First-principles data

Within HSE06, La<sub>4</sub>SiO<sub>8</sub> (C2/m, no. 12) is found to have a theoretical electronic band gap of 4.25 eV.
TaPt<sub>4</sub>S<sub>7</sub>Se<sub>3</sub> (P3m1, no. 156) was studied in HSE06+D3(BJ), where its theoretical electronic band gap equals 0.00 eV.
Si<sub>3</sub>GeC<sub>4</sub> (P3m1, no. 156) was studied in HSE12, where its theoretical electronic band gap equals 3.00 eV.
Within HSE06, Zr<sub>3</sub>AlO (Cmcm, no. 63) ((001) in-plane biaxial strain of +1.5%, no out-of-plane cell relaxation) is found to have a theoretical electronic band gap of 0.00 eV.
Cd<sub>5</sub>S<sub>2</sub>Se<sub>2</sub>Te (P-1, no. 2) was studied in HSE06, where its theoretical electronic band gap equals 0.00 eV.
Within HSE06, Na<sub>2</sub>BaBe<sub>2</sub>F<sub>8</sub> (R-3m, no. 166) (fixed Na<sub>2</sub>SrBe<sub>2</sub>F<sub>8</sub> cell) is found to have a theoretical electronic band gap of 9.35 eV.
Within HSE12s, Cr<sub>2</sub>Pd<sub>3</sub>Pt<sub>5</sub> (Pm, no. 6) (ISPIN = 1) is found to have a theoretical electronic band gap of 0.00 eV.
BF<sub>2</sub> (P4<sub>2</sub>/mnm, no. 136) was studied in LDA, where its theoretical electronic band gap equals 0.00 eV.